Computed values

Q: What does LAK on r2SCAN geometries give for an O atom (bonded to 3 In and 1 Zn at 1.94 to 2.27 Å) in amorphous form of InGaZnO₄ (undefected host, quenched structure no. 3) (remark: such values missed their lab check; a learned potential made the glass; the sign means little, as η is near 1)?
A: The ¹⁷O quadrupole coupling C_Q (eQV_zz/h) is 1.67 MHz.